Simulation summary

Q: What does PBE+D3(BJ) give for a neutral indium vacancy in InGa₃Se₄ (space group P3m1, trigonal) (32-atom cell) (remark: doubtful: the moment doesn't fit the electron count, so bands are partly filled on this k-mesh)?
A: The total spin magnetic moment of the cell is 0.778 μB and the largest local spin magnetic moment μ_spin is 0.163 μB.

Q: What does PBE+D3(BJ) give for sulfur on the chlorine site in RbCl (space group R3̄m, rhombohedral) (under +1% of biaxial strain in the (111) plane, 1 in 16)?
A: The total spin magnetic moment of the cell is 1 μB and the largest local spin magnetic moment μ_spin is 0.924 μB.

Q: What does r2SCAN+rVV10 give for a neutral barium vacancy in cubic double perovskite Ba₂MgWO₆ (30-atom cell)?
A: The total spin magnetic moment of the cell is 2 μB and the largest local spin magnetic moment μ_spin is 0.206 μB.

Q: What does r2SCAN give for nitrogen on the oxygen site (3-fold site) in Rb₂Al₂As₂O₇ (space group Imm2, orthorhombic) (14.3% N)?
A: The total spin magnetic moment of the cell is 1 μB.

Task: estimate the PBE+D3(BJ) result for Sb substituting for Te in WMoSe3Te (space group P3m1) (1 in 4) (remark: doubtful).
Answer: total spin magnetic moment of the cell 0.418 μB and largest local spin magnetic moment μ_spin 0.055 μB

Q: What does PBEsol give for neutral copper at an interstitial site in AgBiMo₂O₈ (space group I4̄, tetragonal) (24-atom cell) (remark: doubtful)?
A: The total spin magnetic moment of the cell is 0.992 μB.

Task: estimate the r2SCAN result for a neutral O vacancy (site 4 of 4) in HfVO4 (space group P21) (24-atom cell).
Answer: total spin magnetic moment of the cell 6 μB and largest local spin magnetic moment μ_spin 1.431 μB

Task: estimate the HSE06 result for Pb substituting for In (site 1 of 2) in In2Ga2Se3Te (space group P3m1) (1 in 8) (remark: doubtful).
Answer: total spin magnetic moment of the cell 0.000 μB and largest local spin magnetic moment μ_spin 0.000 μB

Q: What does PBE+D3(BJ) give for neutral selenium on the tungsten site (site 2 of 3) in W₃MoS₅Se₃ (space group P3m1, trigonal) (36-atom cell)?
A: The total spin magnetic moment of the cell is 0.088 μB and the largest local spin magnetic moment μ_spin is 0.026 μB.

Task: estimate the PW91 result for a neutral Nb vacancy in Li2TaNbO6 (space group R3) (40-atom cell).
Answer: total spin magnetic moment of the cell 5 μB and largest local spin magnetic moment μ_spin 0.595 μB

Task: estimate the PBEsol result for a neutral B vacancy in a sheet of BSb (32-atom cell) (remark: doubtful: the moment doesn't fit the electron count, so bands are partly filled on this k-mesh).
Answer: total spin magnetic moment of the cell 1.301 μB and largest local spin magnetic moment μ_spin 0.118 μB

Q: What does LDA give for a neutral gallium vacancy (site 5 of 5) in Ga₅P₃AsSb (space group Cm, monoclinic) (30-atom cell) (remark: doubtful)?
A: The total spin magnetic moment of the cell is 0.000 μB and the largest local spin magnetic moment μ_spin is 0.000 μB.